DFT results

When Mg substituting for Si in β-trisilicon tetranitride (charge state -1, Cs symmetry) is calculated with RPBE at r²SCAN's lattice, the interatomic distance d_Mg–N from the defect Mg, averaged over 3 adjacent N atoms is 1.925 Å.